First-principles data

| formula | symmetry | method | result |
|---|---|---|---|
| LuIrO4 | P21/c | r2SCAN | energy of formation -2.08 eV/atom |
| Ge2SiP4 | Pnma | r²SCAN+rVV10 | density 3.10 g/cm³; energy above competing phases 56 meV/atom; cohesive energy 3.90 eV/atom |